First-principles data

Crystal & Space group & Case & Method & Remark & Result \\
\hline
orthorhombic Hf$_{0.5}$Zr$_{0.5}$O$_{2}$(100) slab supported on non-crystalline SiO$_{2}$ & - & O vacancy with added F (charge +1; 0.7 Å into the orthorhombic Hf0.5Zr0.5O2 from the interface; nearest its centre are F at 0.0 Å, Zr at 2.1 Å and Hf at 2.2 Å) in a stack & PBEsol on HSE06 geometries & atoms' shifts narrowly missed their lab check; one small model of the interface; the alloy is an ordered stand-in & defect-induced ΔE$_{B}$(O 1s) (initial state, averaged over 2 atoms 3.1 Å from the defect center) 0.29 eV; Hf 4f ΔBE due to the defect (initial state, single atom, r = 3.1 Å from the defect centre) 0.21 eV \\
reaction SiH3CH3* → CH3* + SiH3* on Si-terminated tetragonal MoSi2(112) precovered with 3.6 (Cp) per nm² & - & cell cross-section 1.65 nm^2 & harmonic transition-state theory on optB88-vdW//rev-vdW-DF2 & the same calculation in rev-vdW-DF2 missed its lab check on clean surfaces' barriers; the barrier may be too high, as the path starts above the reactants' lowest state; the layer rearranges into a higher form than its reference, and a lower one may exist; the search may have missed a lower arrangement of the layer & log10 k$_{fwd}$ (s⁻¹) at 200 °C -16.8; log10 k$_{fwd}$ (s⁻¹) at 300 °C -12.0; log10 k$_{fwd}$ (s⁻¹) at 400 °C -8.6; log10 of the reactive sticking probability at 300 °C, assuming no blocking by the layer -23.9 \\
zincblende ZnS & - & point defect Ni$_{\mathrm{Zn}}$, μ$_{tot}$(q = 0) = 2 μB, μ$_{tot}$(q = -1) = 1 μB & r2SCAN & such barriers missed their lab check, and real ones can be far lower & classical barrier to electron trapping by the defect in charge state 0, from configuration-coordinate curves 0.43 eV; activation barrier for capture of an electron at charge 0, Marcus model 0.39 eV \\
an As vacancy with added 2 H near the interface of Al2O3 on Ga-terminated GaAs(001) & - & 1.7 Å into the GaAs from interface 1, the upper cation-terminated (001) face of GaAs against Al2O3 & HSE06 & one site in one model; the defect moves or rebonds away from this site; includes a wider rearrangement of the stack; not checked against measurements & binding energy of 2 H relative to free atoms (positive = bound), in charge state 0 before and after 5.71 eV; binding energy relative to 2 atomic H (positive if bound), E$_{F}$ = E$_{VBM}$ + E$_{g}$ of GaAs 5.80 eV \\
alpha-Al$_{2}$O$_{3}$ & - & point defect Ni$_{\mathrm{i}}$, μ$_{tot}$(q = 0) = 0 μB, μ$_{tot}$(q = -1) = 1 μB & DD-r2SCAN & one charge is never the lowest (negative U); from an extrapolated curve; such barriers missed their lab check, and real ones can be far lower & classical barrier to electron trapping by the defect in charge state 0, from configuration-coordinate curves 0.15 eV; activation barrier for capture of an electron at charge 0, Marcus model 0.14 eV \\
MoCl$_{5}$ on the clean rutile SnO$_{2}$(110) surface & - & coverage 0.78 per nm², reacted: split into MoCl3 (on O and Sn) and 2 × Cl (on Sn), 2 Mo-Cl bonds opened & RPBE-D3//r2SCAN+rVV10 & not checked against measurements; depends on the slab's thickness; other products may be lower & energy change on reactive adsorption of the gas-phase molecule (negative if exothermic) -2.95 eV \\
clean AlN(10-10) surface & - & etch step *AlCl + HCl(g) → *AlCl-Cl + H (on 1 N), where Cl is shared with Al (HCl splitting its H-Cl bond; once the site has reacted with 1 HCl), supercell cross-section 0.93 nm² & r2SCAN+rVV10 & not checked against measurements; other bonds change too; the product isn't quite the equation's & product energy relative to the separated reactants -2.94 eV \\
*SiH$_{3}$CH$_{3}$ decomposition to *CH$_{3}$ + *SiH$_{3}$ over the Si-terminated (10-12) facet of TaSi$_{2}$ already covered by 6.5 I adatoms per nm² & - & cell cross-section 1.53 nm^2 & optB88-vdW//rev-vdW-DF2 & the same calculation in rev-vdW-DF2 missed its lab check on clean surfaces' barriers; the barrier may be far too high, as the path may not begin at the reactant's lowest pose; the surface itself rearranges; the search may have missed a lower arrangement of the layer; only an estimate, as no saddle converged & TS energy vs. gas-phase reactant 1.89 eV \\
amorphous gallium zinc oxide with an atomic Ga:Zn ratio of 5:1 & - & O atom (bonded to 3 Ga; 3.79 Å from the defect) at interstitial H (charge +1; as a hydroxyl; nearest metals Ga at 2.4 Å, Ga at 2.4 Å, Ga at 2.4 Å, Ga at 2.5 Å and Ga at 2.9 Å) & LAK on r2SCAN geometries & such values missed their lab check; a learned potential made the glass & ¹⁷O quadrupolar coupling constant C_Q 4.71 MHz \\
clean (2 × 1) Si(001) surface & - & band of the bend of SiH bonded to C and two Si (mixed with the C-Si stretch of SiH2 bonded to C and Si; skeletal bend at C bonded to four Si; the highest in wavenumber of 3 such; one mode per cell) at the reacting site after the step Si2H6(g) → Si2H5* + H* (at the two atoms of one dimer (bare Si and bare C)), supercell cross-section 2.4 nm² & r2SCAN+rVV10 & the product may have lower forms & proportion of the band due to the named motion 31 % \\
monoclinic HfO$_{2}$ & - & Ta$_{\mathrm{Hf}}$–Sn$_{\mathrm{Hf}}$, charge 0, spin 1/2, about C1 symmetry, nucleus: O with 2 Hf at 2.02 to 2.10 Å and 1 Sn at 2.08 Å, 2.08 Å from the atom with the most spin & HSE06 & this charge is never the stable one & ¹⁷O A$_{iso}$ -67.8 MHz; A$_{dip}$(¹⁷O) (A∥ = A$_{iso}$ + 2A_dip) -9.40 MHz; C$_{Q}$(¹⁷O) -2.98 MHz; asymmetry parameter η 0.47; Voronoi spin population of the atom 0.062 electrons; s-orbital spin population in the atom's PAW sphere 0.008 electrons \\
α-cristobalite SiO$_{2}$(101) surface with a single-silanol density of 4.9 nm⁻² & - & reaction O-Mn(C5H5)* + H2S → O-Mn(SH)* + CpH (co-reactant's ligand exchange; following O-H* + MnCp2 → O-Mn(C5H5)* + CpH; the grafted Mn is bonded to one O and one OH of the surface), periodic surface cell, 1.63 nm² & r2SCAN+rVV10 & this method missed its lab check on barriers; the reference surface isn't in its lowest form; the reference surface relaxed to a lower form & barrier height referenced to the adsorbed state 0.37 eV; TS energy vs. separated reactants -0.15 eV; energy barrier of the reverse surface reaction, from adsorbed products 0.77 eV; max(E$_{j}$ − E$_{i}$) over all states i and later states j of the reaction path, including the desorbed state 0.82 eV \\
amorphous indium zinc oxide with an atomic In:Zn ratio of 2:1 & - & Zn atom (bonded to 5 O; 2.36 Å from the defect) at interstitial H (charge -1; as a hydroxyl; nearest metals Zn at 2.1 Å, Zn at 2.4 Å, In at 2.7 Å, In at 2.8 Å and In at 2.9 Å) & r2SCAN & not checked against measurements; a learned potential made the glass; it may ionize in a larger cell; metals trap two of the electrons, and in HSE06 such forms are almost never as stable as charge +1; without the cell's charged background, about 0.2 eV higher per unit of positive charge; with the core hole its sign may differ & Zn 1s binding energy shift in the initial-state approximation, relative to the Zn mean in the pristine film 0.06 eV; initial-state Zn 1s core-level binding energy shift relative to the same atom in the defect-free structure 0.12 eV \\
(2×2) phase of fcc-site O on Ir(111) at 1/4 ML coverage & - & surface Ir atom (bonded to 9 Ir, and to I of the adsorbate; 1.2 Å below the adsorbate-free surface's top heavy atom; one of 3 alike) beside intact adsorbed TiI4, coverage 0.98 × 10¹⁴ cm⁻² & r2SCAN on r2SCAN+rVV10 geometries & at best metastable, as a reacted form is lower; a bond of the surface opens & ground-state QTAIM charge of Ir -0.05 e; Bader charge of Ir with the core hole (hole charge included) -0.20 e; spread of the Ir 4f7/2 initial-state shifts across like atoms (highest minus lowest) 0.11 eV \\
Si substituting for Hf in a TiN(111)/monoclinic HfO$_{2}$(001)/TiN(111) stack & - & interface 1, 2.4 Å from the electrode's outermost plane, site with 6 O neighbours, 6.3×10¹³ per cm² & LAK & one site in one model; the defect moves or rebonds away from this site & defect-to-electrode electron transfer (Bader charge analysis) -0.13; Bader charge on Si 1.59 e \\
hydroxylated bixbyite Y2O3(111), with 3.1 bridging OH per nm² & - & band of the rock of CH3 bonded to Si (mixed with the antisymmetric Si-C stretch of CH3 bonded to Si; the 2nd highest in wavenumber of 3 such; 2 modes per cell) at the reacting site after the step O-H* + SiMe3(NMe2) → O-SiMe3* + HNMe2, 1.9 nm² cell & r2SCAN+rVV10 & such values missed their lab check in r2SCAN+rVV10; the product may have lower forms & harmonic freq. (intensity-weighted avg.) 742 1/cm; harmonic band position after H → D exchange 609 1/cm \\
Co & P6$_{3}$/mmc, no. 194 & suspended (11-20)-oriented film, 1.1 nm in thickness,, 9-layer slab & RPBE on rescaled PBEsol geometries & a lower magnetic state may have been missed & max. site magnetic moment 1.91 μB; lowest signed atom-resolved magnetic moment (positive along the largest moment) 1.65 μB; sum of local magnetic moments per 18-atom cell 31.10 μB \\
amorphous multicomponent oxide with In, Ga and Zn cations in a mole ratio of 4:1:1 & - & 11 O atoms (those within 4 Å of the defect) at an O vacancy (charge +2; the missing O was bonded to 3 In; nearest metals In at 2.3 Å, In at 2.5 Å, In at 2.8 Å, In at 3.0 Å and In at 3.1 Å) & r2SCAN & not checked against measurements; a learned potential made the glass; without the cell's charged background, about 0.2 eV higher per unit of positive charge & mean initial-state chemical shift in O 1s binding energy with respect to the same sites in the defect-free host 0.30 eV \\
low-density amorphous InGaZnO$_{4}$ (5.24 g/cm³) & - & O atom (bonded to 1 In, 1 Ga and 1 Zn; 3.43 Å from the defect) at an O vacancy (charge +2; the missing O was bonded to 1 In, 1 Ga and 1 Zn; nearest metals Zn at 1.8 Å, In at 2.3 Å, Ga at 2.5 Å, Ga at 3.5 Å and In at 4.0 Å) & LAK on r2SCAN geometries & such values missed their lab check; a learned potential made the glass; includes a lasting rearrangement of the glass & ¹⁷O quadrupolar coupling constant C_Q 5.02 MHz \\
tetragonal (P4mm) KNbO$_{3}$(001) sandwiched between short-circuited Au(001) electrodes & - & NbO$_{2}$-terminated bottom, KO-terminated top, 16 cation monolayers, fcc Au electrodes strained to match the film, abrupt single-domain supercell, polarization pointing toward the top electrode & r2SCAN+rVV10 & not checked against measurements; a band edge is near the Fermi level in r2SCAN+rVV10, so carriers may spill into the film & out-of-plane polarization ratio P$_{mid}$-film/P$_{bulk}$ 118 % \\
Ti$_{3}$SiC$_{2}$ & P6$_{3}$/mmc, no. 194 & point defect Ag$_{\mathrm{i}}$ & PBEsol on r2SCAN geometries & not checked against measurements & solution energy of Ag relative to bulk Ag 2.15 eV \\
N diffusion along the coincidence interface of Rh(111) with N-terminated TiN(111) & - & matched at 16:13 surface cells, rotated by 13.9°, TiN strained by -0.4% and -0.4% & RPBE & the same calculation in r2SCAN missed its lab check; an idealized interface & relative energy of substitutional N, referenced to the most stable N state there 0.00 eV; relative stability of the N interstitial (energy above the lowest-energy N state there) 0.21 eV \\
parallel bilayer of Bi2Se3 sliding from AbCaB CaBcA to AbCaB AbCaB stacking & - & registry given bottom first, anions in caps & r2SCAN+rVV10 & not checked against measurements & interlayer binding energy (in AbCaB CaBcA stacking) 18.11 meV/Å²; sliding barrier (out of AbCaB CaBcA stacking) 34.48 meV per unit cell; sliding barrier per area (out of AbCaB CaBcA stacking) 2.338 meV/Å²; sliding barrier (out of AbCaB AbCaB stacking) 14.33 meV per unit cell; peak interlayer shear stress (out of AbCaB CaBcA stacking) 472 MPa \\
4H-SiC & - & point defect Si$_{\mathrm{i}}$, 4H polytype, charge +1, spin 1/2, about C1 symmetry, nucleus: C with 5 Si at 1.84 to 2.05 Å, 2.02 Å from the atom with the most spin & r2SCAN on HSE06 geometries & this charge is never the stable one; probably depends on the cell's size; sensitive to the k-mesh & Voronoi spin population of the atom 0.017 electrons \\
GaN & P6$_{3}$mc, no. 186 & Ca substituting for Ga at an a-type threading edge dislocation (TED), Burgers vector 1/3⟨11-20⟩, line along [0001], glide plane (1-100), core structure: 5/7 ring, one defect per 10.4 Å of line & r2SCAN & this method missed its lab check in Si & binding energy to the dislocation, positive if they attract, Fermi level 51% of the way up the gap, charge 0 at the core and -1 in the bulk 2.09 eV; defect–dislocation binding energy for q = 0, positive for attraction 3.15 eV; defect–dislocation binding energy for q = -1, positive for attraction 2.03 eV \\
ScAl & Pm-3m & Mn on Al's site & RPBE on r2SCAN geometries & - & atomic magnetic moment of manganese 2.68 μB \\
AlSb & F-43m, no. 216 & H_i at the Al-terminated core of the 30° Shockley partial, Burgers vector 1/6⟨112⟩, line along ⟨110⟩, glide plane (111), core structure: glide set, with its core atoms paired along the line, one defect per 17.5 Å of line & dielectric-dependent r2SCAN hybrid on r2SCAN geometries & the same calculation in r2SCAN missed its lab check in Si; includes the potential of a charged line, which depends on the cell & defect–dislocation binding energy at midgap E$_{F}$, q = +1 at the core and q = -1 in the bulk, positive for attraction 1.36 eV \\
monoclinic ZrO2 & P21/c & Ta on Zr's site next to interstitial O, charge 0, spin 1/2, about C1 symmetry, nucleus: O with 2 O at 2.03 to 2.30 Å and 3 Zr at 2.11 to 2.38 Å, part of the defect and with the most spin & PBEsol on HSE06 geometries & this charge is never the stable one & ¹⁷O A$_{iso}$ -38.5 MHz; A$_{dip}$(¹⁷O) (A∥ = A$_{iso}$ + 2A_dip) -82.4 MHz; C$_{Q}$(¹⁷O) -6.78 MHz; Voronoi spin population of the atom 0.522 electrons \\
initially bare monoclinic WO3(001), after replacing 5.5 O per nm² by 2 F each & - & 1.08 nm² cell & r2SCAN+rVV10 & a rebuilt layer, which a real surface needn't reach & avg. Bader partial charge, added F on 1 W -0.60 e; r(F-W), average bond length for added F atoms bonded to 1 W 1.855 Å \\
Si–Si oxidation reaction between the ClO⁻ anion and the SiH$_{2}$(OH)–SiH$_{3}$ molecular cluster model of silicon in water & - & 3 additional explicit water molecules, 1 M etchant, single-step oxidation & LC-ωPBE-D3(BJ)/SMD//B3LYP-D4 & this method missed its lab check & relative Gibbs energy of the pre-reactive complex (25 °C, separated reactants as zero) 20.9 kJ/mol; Gibbs energy of the transition state relative to the separated reactants (2 Si-O bonds form, Si-Si breaks and O-Cl breaks, 25 °C) 44.1 kJ/mol; product-complex free energy at 25 °C, referenced to the free reactants -483.4 kJ/mol \\
Cu substituting for Al at the coincidence interface of NiAl(110) with bcc Ta(110) & - & one solute atom per 0.70 nm², matched at 2:3 surface cells, rotated by 0°, Ta strained by 0.1% and 0.1% & r2SCAN & not checked against measurements; an idealized interface, with no sites tried inside the Ta; the conductor would break within itself first & free surface segregation energy, bulk NiAl substitutional site → NiAl fracture surface (negative when surface-bound) 0.11 eV \\
adsorbate-free Ag(111) surface & - & ordered monolayer of the alcohol C10H5F17O (R-OH → RO* + ½ H2, R = 1H,1H,2H,2H-perfluorodecyl), 3.47 × 10¹⁴ molecules/cm², 1 per cell & BEEF-vdW on rev-vdW-DF2 geometries & this kind of calculation missed its lab check; such changes were mostly too negative & ΔWF upon coating 1.45 eV \\